First-principles data

At the ωB97M-V//r²SCAN+rVV10 level, the reaction Ru(cymene)(chd·H)* + H2 → RuH(cymene)(chd·H)* + H* (with that H on an atom that held the fragment) on methylated amorphous SiO2 (a model of SiOCH), with 2.8 Si-CH3 and 1.4 OH per nm², carrying the product of O-H* + Ru(cymene)(chd) → O-Ru(cymene)(chd·H)* (1.45 nm² supercell) (remark: not checked against measurements; a lower path may exist; one patch of a glass that a learned potential made; the slab may have a lower form) shows an activation barrier relative to the adsorbed state of 1.11 eV and a transition-state energy relative to the separated reactants of 1.01 eV.

At the RPBE//r²SCAN+rVV10 level, the etch step (*Si)GeF3 + H2O(g) → *SiH + GeF3(OH)(g) (H2O breaking the last Ge-Si back bond) on (111) surface of silicon with every outermost atom terminated by a single hydrogen atom (1.15 nm² surface cell) (remark: r2SCAN+rVV10 missed its lab check on barriers) shows an Ea (from the adsorbed state) of 2.25 eV, a transition-state energy relative to the separated reactants of 2.36 eV, a reverse activation energy relative to the adsorbed products of 1.95 eV and a maximum energy increase from any state to any later state along the reaction path, counting desorption of 2.36 eV.